Simulation summary

formula	symmetry	system	method	remark	result
H3SI	R3m	-	rVV10	-	largest normal-mode wavenumber at the simulation cell's Brillouin-zone center 2150 cm^-1
Rb3K3Te2SSe3	#146	-	HSE06	-	largest normal-mode wavenumber at the simulation cell's Brillouin-zone center 363.4 cm^-1; mixing energy relative to RbKTeSe and RbKSSe in the P3m1 structure 5.222 meV atom⁻¹
Mg2Zn2Se3Te	Cm	-	r2SCAN	-	largest normal-mode wavenumber at the simulation cell's Brillouin-zone center 309.1 cm^-1; mixing energy relative to Zn4Se3Te and Mg4Se3Te in the Cm structure 38.42 meV atom⁻¹
CsAsO3	#59	-	r2SCAN	-	largest normal-mode wavenumber at the simulation cell's Brillouin-zone center 945.7 cm^-1
CsBaBi	#129	-	PBEsol	-	largest normal-mode wavenumber at the simulation cell's Brillouin-zone center 105.1 cm^-1
BiSbP2S2	P1	-	rVV10	-	largest normal-mode wavenumber at the simulation cell's Brillouin-zone center 428.4 cm^-1
Zn3HgS4	#38	-	PBEsol	-	largest normal-mode wavenumber at the simulation cell's Brillouin-zone center 341.5 cm^-1; mixing energy relative to ZnS and HgS in the P42/mnm structure 21.92 meV atom⁻¹
lanthanum scandium oxide (LaScO3)	#187	-	r2SCAN	-	largest normal-mode wavenumber at the simulation cell's Brillouin-zone center 656.0 cm^-1
Ag2Al2SO3	Pc	-	HSE06	-	largest normal-mode wavenumber at the simulation cell's Brillouin-zone center 901.1 cm^-1; mixing energy relative to AgAlO2 and AgAlS2 in the Pna21 structure -4.133 meV atom⁻¹
ScOBr	C2/m	-	rVV10	-	largest normal-mode wavenumber at the simulation cell's Brillouin-zone center 590.9 cm^-1
CdZnAl4O8	#160	-	r2SCAN	-	largest normal-mode wavenumber at the simulation cell's Brillouin-zone center 847.4 cm^-1
Hg2SnGeAs3P	#1	-	r2SCAN	-	largest normal-mode wavenumber at the simulation cell's Brillouin-zone center 336.7 cm^-1; mixing energy relative to Hg2SnGeP4 and Hg2SnGeAs4 in the I-4 structure 1.888 meV atom⁻¹
InGaAs2	#129	-	r2SCAN	-	largest normal-mode wavenumber at the simulation cell's Brillouin-zone center 246.8 cm^-1
Ru2CoNi2	#12	-	r2SCAN	doubtful	largest normal-mode wavenumber at the simulation cell's Brillouin-zone center 275.4 cm^-1; mixing energy relative to Ru2Co3 and Ru2Ni3 in the R-3m structure 2.584 meV atom⁻¹
Ca2TaO3	#12	in the Ca2VO3 lattice	r2SCAN	-	largest normal-mode wavenumber at the simulation cell's Brillouin-zone center 482.8 cm^-1
InScGaAl2N5	Cm	-	r2SCAN	-	largest normal-mode wavenumber at the simulation cell's Brillouin-zone center 743.0 cm^-1; mixing energy relative to InGa2Al2N5 and InSc2Al2N5 in the Imm2 structure 12.68 meV atom⁻¹
ZrTiClF5	#107	-	r2SCAN	not the ground state	largest normal-mode wavenumber at the simulation cell's Brillouin-zone center 539.1 cm^-1; largest local magnetic moment (spin contribution) 1.378 μB
K2Li2STe	#99	-	PET-OMAD-S (machine-learned potential)	-	largest normal-mode wavenumber at the simulation cell's Brillouin-zone center 397.1 cm^-1
ZnHfO3	#148	-	r2SCAN	-	largest normal-mode wavenumber at the simulation cell's Brillouin-zone center 670.1 cm^-1
cotunnite-type cadmium difluoride	-	-	PBEsol	-	largest normal-mode wavenumber at the simulation cell's Brillouin-zone center 397.1 cm^-1
B4As3P	#8	-	HSE06	-	largest normal-mode wavenumber at the simulation cell's Brillouin-zone center 761.9 cm^-1; mixing energy relative to BAs and BP in the P63mc structure 13.13 meV atom⁻¹
Ge2Sn2S3Se	#6	-	SOGGA	-	largest normal-mode wavenumber at the simulation cell's Brillouin-zone center 228.1 cm^-1
HgMg2S2Se	#160	-	HSE06	-	largest normal-mode wavenumber at the simulation cell's Brillouin-zone center 340.9 cm^-1
BaSr2Mn2O8	#160	-	PBEsol	-	largest normal-mode wavenumber at the simulation cell's Brillouin-zone center 868.1 cm^-1; largest local magnetic moment (spin contribution) 1.440 μB